Relaxed structures from a DFT study of interstitial H near the interface of SiO2 on Si(001) (model 2)

They can include metastable forms and reference structures, such as a clean host or a free molecule. Learned potentials proposed many of the starting structures, and made any amorphous part.

A periodic cell (H7O84Si167, net moment 1 μB), relaxed in r2SCAN:
258
Lattice="12.1738 0 0 0 12.1738 0 0.0833 -0.0539 29.9199" pbc="T T T"
H 12.118 8.18 0.056
Si 9.065 6.949 0.208
Si 7.028 10.748 0.543
Si 4.106 5.248 0.667
O 7.849 7.934 0.661
Si 0.934 0.41 0.817
O 8.601 5.574 0.926
H 3.527 1.232 1.113
Si 10.06 3.01 1.092
O 3.86 6.799 1.057
Si 11.161 7.755 1.092
O 2.043 11.423 1.141
Si 4.912 1.76 1.219
Si 0.023 4.097 1.22
Si 10.909 11.645 1.258
Si 7.314 8.841 1.941
O 2.983 9.1 1.885
Si 6.145 0.054 2.215
Si 8.731 4.591 2.232
Si 1.132 2.335 2.3
Si 4.736 3.759 2.37
Si 3.538 7.65 2.415
Si 9.919 1.15 2.482
Si 12.052 6.068 2.465
Si 10.991 9.656 2.465
Si 2.51 10.565 2.455
Si 6.737 4.273 3.536
Si 5.585 8 3.507
Si 7.928 0.662 3.637
Si 9.029 9.189 3.622
Si 4.349 11.497 3.617
Si 2.956 3.006 3.682
Si 1.793 6.676 3.706
Si 10.27 5.458 3.822
Si 0.633 10.223 3.829
Si 11.644 1.812 3.877
Si 6.126 6.126 4.899
Si 3.675 1.164 4.98
Si 7.306 2.478 4.993
Si 9.635 7.349 5.046
Si 4.935 9.714 5.018
Si 8.488 10.994 5.02
Si 2.389 4.838 5.054
Si 0.045 12.106 5.133
Si 10.967 3.655 5.161
Si 1.218 8.43 5.17
Si 4.288 5.479 6.313
Si 1.891 0.563 6.423
Si 5.485 1.829 6.355
Si 9.107 3.033 6.432
Si 7.852 6.704 6.408
Si 11.496 7.887 6.435
Si 3.099 9.093 6.406
Si 6.7 10.36 6.409
Si 10.33 11.54 6.408
Si 0.613 4.27 6.489
Si 6.093 0.012 7.746
Si 4.88 3.658 7.721
Si 9.734 1.193 7.771
Si 1.245 2.398 7.776
Si 8.495 4.873 7.771
Si 12.137 6.088 7.822
Si 3.676 7.271 7.75
Si 7.274 8.531 7.773
Si 10.93 9.727 7.784
Si 2.48 10.918 7.778
Si 7.917 0.583 9.123
Si 11.58 1.78 9.129
Si 3.064 3.038 9.118
Si 6.683 4.25 9.134
Si 1.828 6.715 9.125
Si 5.461 7.916 9.139
Si 9.102 9.119 9.132
Si 0.614 10.332 9.115
Si 4.29 11.567 9.127
Si 10.314 5.461 9.161
Si 3.663 1.201 10.494
Si 7.288 2.393 10.476
Si 10.94 3.603 10.475
Si 2.437 4.873 10.459
Si 6.094 6.099 10.487
Si 9.717 7.315 10.497
Si 1.215 8.537 10.508
Si 4.87 9.754 10.501
Si 8.522 10.943 10.502
Si 12.188 12.13 10.517
Si 9.114 2.97 11.831
Si 0.597 4.262 11.797
Si 4.263 5.484 11.823
Si 1.854 0.564 11.878
Si 5.479 1.786 11.868
Si 7.906 6.724 11.866
Si 11.536 7.942 11.856
Si 3.032 9.19 11.864
Si 6.697 10.358 11.861
Si 10.36 11.498 11.882
Si 1.244 2.445 13.134
Si 8.495 4.827 13.122
Si 12.093 6.076 13.142
Si 3.668 7.341 13.142
Si 9.707 1.136 13.214
Si 4.899 3.654 13.172
Si 7.351 8.589 13.244
Si 10.965 9.708 13.339
Si 6.032 12.125 13.268
Si 2.426 10.943 13.354
Si 11.597 1.802 14.449
Si 1.772 6.762 14.383
Si 3.077 3.029 14.495
Si 6.717 4.266 14.536
Si 10.254 5.479 14.506
Si 5.495 7.943 14.506
Si 7.87 0.513 14.602
Si 9.147 9.126 14.737
Si 0.593 10.341 14.77
Si 4.268 11.493 14.755
Si 2.541 4.993 15.659
Si 10.919 3.608 15.762
Si 6.275 6.182 15.825
Si 7.388 2.44 15.853
Si 12.145 0.145 16.012
Si 3.666 1.278 15.966
Si 9.319 7.076 15.957
Si 1.202 8.375 16.017
Si 4.887 9.564 16.117
Si 8.499 10.975 16.152
O 7.754 6.659 16.488
Si 0.648 4.346 16.857
Si 4.186 6.026 17.034
Si 11.434 7.348 17.012
Si 10.097 0.284 17.237
Si 5.564 1.976 17.207
Si 9.335 2.598 17.188
Si 3.253 8.24 17.295
Si 1.803 0.855 17.351
Si 6.768 9.95 17.537
O 12.165 5.8 17.66
O 5.308 3.324 18.087
H 2.179 11.884 18.218
O 6.014 0.846 18.278
Si 1.472 2.935 18.503
H 12.149 5.829 18.63
O 11.319 7.877 18.562
O 9.146 3.364 18.657
Si 4.256 4.391 18.695
O 3.03 8.542 18.905
O 2.876 3.588 19.031
O 10.049 10.116 19.041
Si 6.031 11.587 19.013
Si 7.256 8.389 19.356
Si 10.531 11.631 19.364
O 6.26 7.09 19.483
O 8.82 7.882 19.486
Si 10.265 8.608 19.536
O 4.545 11.331 19.623
O 0.434 3.003 19.757
O 12.097 11.693 19.837
O 4.851 4.924 20.102
Si 8.905 3.176 20.251
O 7.071 11.66 20.261
O 7.922 1.926 20.502
Si 2.962 8.332 20.509
O 9.661 -0.033 20.638
Si 5.384 6.348 20.646
H 6.978 9.185 20.574
O 2.358 0.025 20.8
O 1.458 7.893 20.927
Si 8.146 0.411 21.021
O 10.314 2.855 20.974
O 8.245 4.468 20.977
O 4.088 7.266 21.002
O 11.005 8.678 20.962
Si 3.678 11.26 20.979
Si 11.903 2.758 21.189
O 3.243 9.733 21.246
Si 0.78 12.102 21.161
O 0.216 1.325 21.738
Si 12.217 7.915 21.718
O 11.729 6.373 21.78
O 6.317 5.981 21.927
O 4.582 11.722 22.228
O 0.134 3.86 22.28
Si 7.34 4.771 22.303
O 0.654 10.982 22.291
H 7.976 0.298 22.472
O 6.585 3.399 22.743
Si 12.013 5.292 22.942
O 0.135 8.629 23.176
O 8.244 5.213 23.579
Si 12.229 10.207 23.559
O 1.15 5.798 23.716
Si 4.606 0.008 23.772
O 4.963 1.575 23.764
O 10.714 10.739 23.783
O 10.808 5.307 23.997
Si 6.117 2.638 24.097
O 3.144 11.907 24.411
Si 9.426 4.785 24.609
O 5.715 11.401 24.634
O 9.56 3.172 24.72
O 7.339 1.849 24.827
O 8.21 10.639 24.768
O 0.966 10.494 24.872
O 3.239 5.214 25.004
O 5.607 6.356 24.954
O 6.324 8.88 24.951
Si 9.731 11.092 25.021
O 5.5 3.747 25.084
O 9.675 0.535 25.223
Si 1.656 5.405 25.187
Si 8.844 1.913 25.437
Si 6.732 10.391 25.352
Si 4.745 5.098 25.498
Si 2.39 10.977 25.49
O 0.972 3.98 25.598
Si 6.049 7.602 25.882
O 3.314 9.707 25.88
O 9.204 5.455 26.069
O 1.288 6.621 26.196
O 10.313 10.177 26.218
O 2.918 2.473 26.541
O 7.384 7.246 26.721
O 0.456 1.558 26.813
Si 1.38 2.915 26.761
O 4.859 7.909 26.932
O 2.155 11.76 26.881
O 8.782 2.232 27.017
O 6.68 10.535 26.983
O 4.727 5.161 27.114
H 3.623 2.638 27.177
Si 8.279 6.022 27.273
Si 3.733 9 27.286
O 12.021 8.503 27.491
Si 1.096 7.432 27.589
Si 11.13 9.874 27.569
Si 0.905 0.234 27.67
O 7.303 4.811 27.754
O 12.009 11.211 27.845
O 2.428 8.3 27.931
O 5.428 2.917 28.077
O 1.143 3.698 28.138
Si 5.768 4.509 28.151
O 5.51 0.295 28.261
O 4.419 10.059 28.314
Si 5.838 10.868 28.359
O 9.282 0.151 28.492
Si 8.88 1.722 28.533
O 9.153 6.587 28.519
O 0.922 6.28 28.732
O 10.005 9.787 28.756
Si 5.865 1.676 29.041
O 1.274 0.745 29.165
O 7.459 1.827 29.29
Si 1.311 4.787 29.299
O 9.882 2.647 29.399
O 5.491 5.128 29.609
Si 9.392 11.094 29.582
O 2.883 4.719 29.749

A periodic cell (H7O84Si167, charge -1), relaxed in r2SCAN:
258
Lattice="12.1738 0 0 0 12.1738 0 0.0833 -0.0539 29.9199" pbc="T T T"
H 12.109 8.188 0.055
Si 9.06 6.96 0.221
Si 7.022 10.757 0.541
Si 4.081 5.252 0.672
O 7.843 7.949 0.66
Si 0.93 0.416 0.816
O 8.588 5.592 0.946
H 3.527 1.236 1.112
Si 10.047 3.015 1.09
O 3.839 6.805 1.056
Si 11.157 7.764 1.096
O 2.039 11.43 1.141
Si 4.911 1.767 1.22
Si 0.008 4.104 1.226
Si 10.903 11.65 1.252
Si 7.309 8.852 1.942
O 2.978 9.107 1.883
Si 6.142 0.06 2.214
Si 8.724 4.595 2.239
Si 1.126 2.341 2.296
Si 4.727 3.764 2.37
Si 3.529 7.657 2.415
Si 9.914 1.154 2.478
Si 12.046 6.075 2.467
Si 10.987 9.665 2.464
Si 2.507 10.571 2.454
Si 6.73 4.275 3.536
Si 5.58 8.003 3.501
Si 7.926 0.664 3.636
Si 9.027 9.192 3.619
Si 4.348 11.5 3.613
Si 2.95 3.007 3.679
Si 1.789 6.68 3.706
Si 10.267 5.46 3.825
Si 0.631 10.228 3.826
Si 11.641 1.815 3.872
Si 6.124 6.13 4.894
Si 3.673 1.166 4.974
Si 7.304 2.48 4.989
Si 2.387 4.84 5.05
Si 9.633 7.353 5.044
Si 4.934 9.716 5.012
Si 8.488 10.996 5.017
Si 0.044 12.11 5.128
Si 10.969 3.657 5.158
Si 1.217 8.434 5.166
Si 5.484 1.83 6.348
Si 4.288 5.479 6.306
Si 1.892 0.564 6.416
Si 9.109 3.034 6.424
Si 7.852 6.704 6.402
Si 11.498 7.888 6.43
Si 3.1 9.095 6.4
Si 6.7 10.36 6.401
Si 10.332 11.54 6.401
Si 0.615 4.27 6.485
Si 6.094 0.011 7.735
Si 4.881 3.659 7.714
Si 3.677 7.271 7.741
Si 9.738 1.194 7.759
Si 1.251 2.399 7.77
Si 8.499 4.873 7.762
Si 12.141 6.089 7.815
Si 7.276 8.531 7.764
Si 10.938 9.728 7.777
Si 2.483 10.921 7.77
Si 7.92 0.582 9.107
Si 11.585 1.776 9.115
Si 3.069 3.036 9.114
Si 6.688 4.247 9.122
Si 1.833 6.713 9.118
Si 5.462 7.915 9.127
Si 9.109 9.116 9.117
Si 0.623 10.331 9.109
Si 4.293 11.57 9.117
Si 10.319 5.458 9.152
Si 3.672 1.201 10.49
Si 7.289 2.387 10.462
Si 10.947 3.596 10.461
Si 2.443 4.873 10.454
Si 6.097 6.097 10.47
Si 9.726 7.314 10.484
Si 1.228 8.535 10.501
Si 4.87 9.754 10.485
Si 8.532 10.941 10.48
Si 12.201 12.132 10.506
Si 9.12 2.952 11.808
Si 0.605 4.243 11.787
Si 4.275 5.48 11.814
Si 7.91 6.724 11.844
Si 11.546 7.936 11.844
Si 6.703 10.361 11.828
Si 1.864 0.564 11.872
Si 5.488 1.788 11.867
Si 3.046 9.186 11.863
Si 10.368 11.497 11.861
Si 1.259 2.437 13.14
Si 8.497 4.817 13.082
Si 12.123 6.069 13.118
Si 3.684 7.333 13.137
Si 9.724 1.126 13.202
Si 4.898 3.654 13.174
Si 7.354 8.596 13.209
Si 10.988 9.717 13.315
Si 2.438 10.944 13.348
Si 6.047 12.115 13.25
Si 11.609 1.781 14.444
Si 10.273 5.413 14.446
Si 1.8 6.723 14.373
Si 3.087 3.034 14.511
Si 6.742 4.252 14.521
Si 5.521 7.954 14.501
Si 7.885 0.5 14.585
Si 9.14 9.159 14.691
Si 4.283 11.506 14.738
Si 0.6 10.352 14.763
Si 2.522 4.975 15.702
Si 7.419 2.424 15.834
Si 10.992 3.598 15.754
Si 6.346 6.191 15.804
Si 9.401 7.101 15.848
Si 12.191 0.152 16.024
Si 3.686 1.273 15.962
Si 1.157 8.343 15.955
Si 4.863 9.571 16.102
Si 8.52 10.979 16.155
O 7.867 6.648 16.414
Si 0.61 4.445 16.987
Si 4.22 6.019 17.014
Si 11.482 7.275 17.108
Si 5.586 1.99 17.185
Si 9.374 2.607 17.152
Si 10.136 0.286 17.253
Si 3.214 8.21 17.267
Si 1.831 0.937 17.355
Si 6.758 9.957 17.524
O 12.104 5.844 17.579
O 5.384 3.365 18.03
H 2.186 11.896 18.147
O 6.016 0.857 18.267
O 11.311 8.088 18.498
H 11.972 2.189 18.597
Si 1.228 2.929 18.621
O 9.078 3.425 18.569
Si 4.214 4.328 18.639
O 2.884 3.468 18.793
O 2.998 8.524 18.873
Si 6.06 11.609 19.015
O 9.891 10.166 19.186
Si 7.249 8.36 19.32
O 6.242 7.069 19.446
O 8.812 7.843 19.413
Si 10.525 11.647 19.401
Si 10.224 8.638 19.535
O 4.587 11.324 19.642
O 12.095 11.588 19.855
O 4.797 4.891 20.056
Si 8.98 3.244 20.177
O 0.907 3.416 20.202
O 7.124 11.719 20.242
O 7.998 2 20.491
Si 2.935 8.306 20.477
H 6.992 9.162 20.541
Si 5.349 6.306 20.592
O 9.713 0.066 20.681
O 2.363 0.012 20.778
O 10.451 2.967 20.756
O 1.435 7.878 20.914
Si 8.184 0.486 21.013
O 8.31 4.504 20.966
O 4.072 7.246 20.963
O 10.958 8.612 20.966
Si 3.672 11.241 20.964
Si 0.779 12.117 21.134
Si 11.991 2.874 21.238
O 3.232 9.711 21.208
O 0.198 1.351 21.645
Si 12.196 7.876 21.703
O 11.72 6.336 21.831
O 6.297 5.945 21.872
O 4.558 11.684 22.24
Si 7.36 4.774 22.26
O 0.675 11.048 22.326
H 7.966 0.375 22.459
O 12.065 3.776 22.578
O 6.618 3.392 22.712
Si 11.951 5.302 23.04
O 0.137 8.645 23.141
Si 12.232 10.217 23.538
O 8.231 5.232 23.56
O 4.987 1.567 23.741
O 1.138 5.794 23.743
Si 4.6 0.005 23.767
O 10.71 10.735 23.777
Si 6.137 2.639 24.062
O 10.775 5.47 24.127
O 3.141 11.931 24.429
Si 9.395 4.837 24.622
O 5.7 11.398 24.646
O 9.566 3.222 24.72
O 7.356 1.865 24.815
O 8.207 10.67 24.777
O 0.957 10.487 24.873
O 3.252 5.215 24.997
O 5.626 6.362 24.961
O 6.339 8.884 24.978
Si 9.736 11.116 25.008
O 5.51 3.749 25.051
O 9.694 0.563 25.2
Si 1.671 5.408 25.198
Si 8.864 1.943 25.416
Si 6.734 10.404 25.36
Si 4.761 5.096 25.479
Si 2.376 10.985 25.484
O 0.991 3.988 25.629
Si 6.034 7.609 25.902
O 3.302 9.716 25.879
O 9.121 5.464 26.09
O 1.319 6.627 26.214
O 10.307 10.208 26.219
O 2.908 2.445 26.599
O 0.445 1.559 26.82
Si 1.373 2.913 26.783
O 7.333 7.258 26.797
O 4.816 7.904 26.923
O 2.141 11.755 26.885
O 8.797 2.242 27.004
O 6.682 10.548 26.993
O 4.733 5.152 27.098
H 3.626 2.672 27.2
Si 8.242 6.029 27.312
Si 3.711 9.011 27.286
O 12.005 8.505 27.486
Si 1.087 7.443 27.593
Si 11.121 9.883 27.563
Si 0.898 0.234 27.672
O 7.292 4.805 27.81
O 2.406 8.327 27.95
O 12.003 11.212 27.864
O 5.402 2.918 28.085
O 1.112 3.692 28.161
Si 5.749 4.508 28.159
O 5.492 0.297 28.267
O 4.416 10.059 28.315
Si 5.83 10.872 28.361
O 9.279 0.161 28.488
Si 8.877 1.732 28.518
O 9.149 6.59 28.537
O 0.905 6.289 28.737
O 9.993 9.792 28.751
Si 5.855 1.677 29.04
O 1.271 0.75 29.166
O 7.451 1.833 29.268
Si 1.286 4.795 29.305
O 9.87 2.655 29.397
O 5.458 5.135 29.61
Si 9.386 11.101 29.575
O 2.858 4.722 29.756

A periodic cell (H7O84Si167, charge -1), relaxed in r2SCAN:
258
Lattice="12.1738 0 0 0 12.1738 0 0.0833 -0.0539 29.9199" pbc="T T T"
H 12.111 8.172 0.051
Si 9.063 6.944 0.207
Si 7.02 10.74 0.539
Si 4.102 5.241 0.667
O 7.845 7.926 0.661
Si 0.93 0.4 0.816
O 8.6 5.566 0.921
H 3.522 1.227 1.108
Si 10.054 3.002 1.088
O 3.855 6.792 1.055
Si 11.158 7.749 1.092
O 2.039 11.414 1.142
Si 4.907 1.754 1.219
Si 0.017 4.091 1.22
Si 10.903 11.636 1.257
Si 7.309 8.834 1.94
O 2.979 9.093 1.882
Si 6.139 0.045 2.213
Si 8.728 4.585 2.229
Si 1.127 2.328 2.296
Si 4.73 3.752 2.37
Si 3.533 7.643 2.414
Si 9.913 1.143 2.478
Si 12.049 6.062 2.464
Si 10.987 9.649 2.465
Si 2.506 10.556 2.456
Si 6.733 4.267 3.534
Si 5.58 7.993 3.507
Si 7.922 0.654 3.636
Si 9.024 9.182 3.621
Si 4.345 11.489 3.617
Si 2.95 2.998 3.68
Si 1.79 6.67 3.705
Si 10.265 5.452 3.82
Si 0.629 10.215 3.829
Si 11.638 1.806 3.873
Si 6.122 6.119 4.899
Si 3.67 1.157 4.978
Si 7.301 2.471 4.991
Si 9.63 7.342 5.046
Si 4.931 9.706 5.019
Si 8.483 10.987 5.019
Si 2.384 4.831 5.052
Si 0.039 12.1 5.129
Si 10.964 3.649 5.157
Si 1.214 8.423 5.171
Si 4.283 5.47 6.312
Si 1.884 0.557 6.418
Si 5.479 1.823 6.353
Si 9.104 3.027 6.427
Si 7.849 6.696 6.408
Si 11.493 7.88 6.436
Si 3.096 9.085 6.407
Si 6.696 10.353 6.409
Si 10.326 11.533 6.405
Si 0.609 4.264 6.487
Si 6.087 0.006 7.744
Si 4.874 3.651 7.723
Si 9.731 1.188 7.765
Si 1.242 2.393 7.773
Si 8.493 4.865 7.769
Si 12.134 6.081 7.822
Si 3.673 7.262 7.752
Si 7.272 8.524 7.774
Si 10.927 9.721 7.783
Si 2.471 10.913 7.774
Si 7.914 0.58 9.117
Si 11.578 1.773 9.122
Si 3.057 3.031 9.123
Si 6.681 4.241 9.131
Si 1.825 6.705 9.128
Si 5.458 7.906 9.139
Si 9.101 9.113 9.133
Si 0.611 10.323 9.117
Si 4.277 11.569 9.121
Si 10.312 5.452 9.16
Si 3.656 1.196 10.503
Si 7.285 2.384 10.476
Si 10.939 3.591 10.473
Si 2.43 4.865 10.468
Si 6.096 6.088 10.487
Si 9.719 7.308 10.497
Si 1.212 8.527 10.511
Si 4.851 9.752 10.486
Si 8.523 10.943 10.497
Si 12.19 12.127 10.511
Si 9.114 2.954 11.826
Si 0.591 4.241 11.807
Si 4.266 5.474 11.823
Si 6.675 10.369 11.829
Si 1.845 0.561 11.887
Si 5.475 1.789 11.874
Si 7.911 6.713 11.865
Si 11.538 7.92 11.864
Si 3.03 9.18 11.869
Si 10.363 11.507 11.877
Si 8.523 4.817 13.121
Si 3.665 7.326 13.142
Si 9.731 1.141 13.228
Si 1.227 2.428 13.161
Si 4.893 3.651 13.188
Si 12.101 6.054 13.157
Si 7.317 8.599 13.196
Si 10.973 9.715 13.316
Si 6.027 12.12 13.266
Si 2.418 10.935 13.359
Si 1.796 6.701 14.393
Si 11.581 1.843 14.508
Si 3.065 3.035 14.508
Si 6.741 4.258 14.527
Si 10.288 5.372 14.531
Si 5.496 7.946 14.502
Si 7.874 0.516 14.587
Si 9.097 9.18 14.658
Si 0.588 10.319 14.777
Si 4.261 11.499 14.757
Si 2.535 4.957 15.728
Si 7.435 2.439 15.842
Si 6.331 6.192 15.814
Si 9.353 7.142 15.807
Si 11.151 3.655 15.929
Si 12.147 0.132 16.007
Si 3.671 1.288 15.967
Si 1.138 8.305 15.98
Si 4.839 9.553 16.114
Si 8.484 10.983 16.148
O 7.84 6.68 16.415
Si 4.234 6.006 17.031
Si 11.364 7.344 17.087
Si 10.102 0.275 17.244
Si 5.599 1.994 17.181
Si 9.405 2.635 17.154
Si 1.784 0.903 17.329
Si 0.827 4.795 17.329
Si 3.199 8.184 17.289
O 11.671 5.811 17.532
Si 6.738 9.954 17.531
O 5.423 3.365 18.045
H 2.162 11.94 18.211
O 6.014 0.85 18.256
H 1.677 5.694 18.285
O 11.305 8.231 18.45
Si 1.534 2.978 18.53
O 9.107 3.368 18.629
Si 4.308 4.354 18.693
O 3.011 8.529 18.894
Si 6.021 11.607 19.013
O 3.034 3.411 19.058
Si 7.281 8.385 19.33
O 9.807 10.19 19.279
O 8.833 7.828 19.401
Si 10.458 11.667 19.416
O 6.258 7.114 19.489
Si 10.219 8.665 19.54
O 4.531 11.363 19.623
O 0.583 2.835 19.852
O 12.034 11.652 19.868
O 4.902 4.911 20.099
Si 8.916 3.217 20.226
O 7.063 11.713 20.261
O 7.884 2.011 20.53
Si 2.946 8.31 20.494
Si 5.387 6.349 20.64
H 7.071 9.197 20.552
O 9.646 0.128 20.674
O 2.311 0.004 20.805
O 10.345 2.894 20.91
O 1.449 7.893 20.948
Si 8.107 0.493 21.03
O 8.276 4.509 20.985
O 4.076 7.246 20.992
O 10.973 8.61 20.96
Si 3.646 11.257 20.963
Si 11.916 2.706 21.207
O 3.251 9.718 21.219
Si 0.734 12.07 21.177
Si 12.197 7.868 21.708
O 0.127 1.253 21.813
O 11.731 6.324 21.787
O 6.323 5.999 21.931
O 4.542 11.72 22.223
O 0.126 3.797 22.326
Si 7.353 4.791 22.297
O 0.656 10.92 22.289
H 7.911 0.359 22.478
O 6.592 3.42 22.75
Si 12.018 5.248 22.943
O 0.095 8.579 23.179
O 8.249 5.223 23.588
Si 12.218 10.158 23.553
O 1.159 5.761 23.713
Si 4.589 0.007 23.76
O 4.964 1.573 23.753
O 10.711 10.716 23.788
O 10.823 5.289 24.018
Si 6.118 2.638 24.085
O 3.134 11.91 24.421
Si 9.43 4.781 24.608
O 5.7 11.392 24.618
O 9.552 3.165 24.723
O 7.333 1.841 24.824
O 8.2 10.635 24.764
O 0.964 10.45 24.866
O 3.239 5.201 25.022
O 5.607 6.347 24.956
O 6.319 8.873 24.951
Si 9.725 11.082 25.015
O 5.496 3.733 25.091
O 9.67 0.525 25.221
Si 1.654 5.387 25.186
Si 6.72 10.389 25.34
Si 8.838 1.903 25.43
Si 4.749 5.088 25.5
Si 2.381 10.958 25.479
O 0.979 3.962 25.612
Si 6.048 7.595 25.881
O 3.32 9.697 25.87
O 9.208 5.445 26.075
O 1.279 6.608 26.191
O 10.295 10.168 26.222
O 2.913 2.431 26.574
O 7.382 7.238 26.72
O 0.45 1.542 26.816
Si 1.378 2.896 26.772
O 4.859 7.901 26.934
O 2.137 11.728 26.878
O 8.773 2.217 27.014
O 6.666 10.536 26.973
O 4.735 5.156 27.117
H 3.629 2.653 27.18
Si 8.282 6.015 27.272
Si 3.73 8.991 27.278
O 12.013 8.491 27.489
Si 1.089 7.421 27.58
Si 11.118 9.862 27.567
Si 0.897 0.214 27.668
O 7.308 4.806 27.765
O 11.994 11.199 27.85
O 2.422 8.291 27.919
O 5.43 2.913 28.081
O 1.136 3.68 28.149
Si 5.773 4.504 28.155
O 5.499 0.29 28.262
O 4.411 10.052 28.311
Si 5.829 10.862 28.352
O 9.278 0.141 28.491
Si 8.875 1.71 28.529
O 9.154 6.587 28.518
O 0.919 6.271 28.727
O 9.996 9.773 28.758
Si 5.86 1.668 29.042
O 1.271 0.727 29.162
O 7.455 1.813 29.29
Si 1.306 4.779 29.299
O 9.875 2.639 29.394
O 5.49 5.121 29.613
Si 9.386 11.083 29.582
O 2.88 4.713 29.745
